{"compound": "bare Si(100), with buckled dimers (p(2×2))", "system": "surface Si atom (bonded to 3 Si, and to N of the adsorbate; 0.4 Å below the adsorbate-free surface's top heavy atom; one of 2 alike) beside intact adsorbed Ti(NMe2)4, coverage 0.85 per nm²", "method": "PBEsol ΔSCF on r2SCAN+rVV10 geometries", "remark": "its lab check passed, but had no case like this; partly dissociated, with a bond stretched by over 18%", "core-level Si 2p3/2 binding energy (from the vacuum level of the adsorbate-free surface, calibrated to one measured line) [eV]": 104.73, "core-level Si 2p3/2 binding-energy shift (relative to the substrate's own line) [eV]": 0.39}